Q: What does rev-vdW-DF2 give for B2NAs (P3m1, trigonal)?
A: The formation energy is 0.28 eV/atom.

Q: What does RPBE give for Zr2PtAg (P4/mmm, tetragonal)?
A: The formation energy is -0.47 eV/atom.

Q: What does PBEsol give for WSTe (P63mc, hexagonal) (remark: doubtful: it includes the strain energy of another functional's geometry)?
A: The formation energy is -0.46 eV/atom.

Task: estimate the PBEsol result for TiPtAl2 (Pmn21).
Answer: formation energy -0.72 eV/atom

Q: What does r²SCAN give for HfPb4Ge5 (I-4, tetragonal)?
A: The formation energy is 0.28 eV/atom.

Q: What does vdW-DF-cx give for WSnS4 (P-6m2, hexagonal) (remark: doubtful: it includes the strain energy of another functional's geometry)?
A: The formation energy is -0.52 eV/atom.

Q: What does LDA give for ordered Ta0.25Nb0.75Bi (C2, monoclinic) (remark: doubtful: it includes the strain energy of another functional's geometry)?
A: The formation energy is 0.27 eV/atom.

Q: What does LDA give for Mo3S4Se2 (P-3m1, trigonal) (remark: doubtful: it includes the strain energy of another functional's geometry)?
A: The formation energy is -0.66 eV/atom.

Q: What does LDA give for ZnFe2Se4 (Fd-3m, cubic) (remark: doubtful: it includes the strain energy of another functional's geometry)?
A: The formation energy is -0.22 eV/atom.

Q: What does PET-OMat-S (machine-learned potential) give for As2PCl (P3m1) (remark: doubtful: it includes the strain energy of another functional's geometry)?
A: The formation energy is -0.06 eV/atom.

Task: estimate the PBEsol result for LaCu2PS2 (I4/mmm, tetragonal).
Answer: formation energy -0.46 eV/atom

Q: What does MACE-MPA-0 (machine-learned potential) give for Sr2OsO2S2 (Imm2, orthorhombic)?
A: The formation energy is -1.59 eV/atom.

Task: estimate the PBE result for Ag3ClBr2 (P-3m1).
Answer: formation energy -0.40 eV/atom

Q: What does PBE give for bismuth scandate (BiScO3) (R3c, rhombohedral) (remark: doubtful: it includes the strain energy of another functional's geometry)?
A: The formation energy is -2.24 eV/atom.

Q: What does SevenNet-l3i5 (machine-learned potential) give for Li2VNbS6 (R-3, rhombohedral)?
A: The formation energy is -0.80 eV/atom.

Q: What does PET-OMat-S+D3(BJ) (machine-learned potential) give for MgCd2ZnTe4 (P3m1, trigonal)?
A: The formation energy is -0.46 eV/atom.

Q: What does r²SCAN give for GeWO5 (I4mm)?
A: The formation energy is -1.85 eV/atom.

Q: What does PBE+D3(BJ) give for CdSnPBi (R3m, rhombohedral) (remark: doubtful: it includes the strain energy of another functional's geometry)?
A: The formation energy is 0.03 eV/atom.

Q: What does PBEsol give for ordered Cd0.2Mg0.8Se (I-4m2, tetragonal)?
A: The formation energy is -1.08 eV/atom.

Q: What does LDA give for CsLaSi4 (Pmmm, orthorhombic) (remark: doubtful: it includes the strain energy of another functional's geometry)?
A: The formation energy is -0.27 eV/atom.

Q: What does MACE-MPA-0 (machine-learned potential) give for ZrPb2O6 (C222, orthorhombic)?
A: The formation energy is -1.53 eV/atom.

Task: estimate the PBE result for Ca2ZrSnO6 (P4/mmm, tetragonal).
Answer: formation energy -2.62 eV/atom

Q: What does RPBE give for LaNi2ZnSi (I4mm) (remark: doubtful: it includes the strain energy of another functional's geometry)?
A: The formation energy is -0.49 eV/atom.

Q: What does PET-OMat-S (machine-learned potential) give for La2AuZn (P4/mmm, tetragonal)?
A: The formation energy is -0.56 eV/atom.